Calculated properties

Formula; Symmetry; System; Functional; Energy of substitution [eV]
YGa2N3; P3m1, no. 156; Zn(Ga) (site 2 of 2), 1/8 substitution; PBE; 2.18
4H-tin(IV) sulfide; -; Cl(S) (site 2 of 2), 1/16 substitution; PBE+D3(BJ); -0.24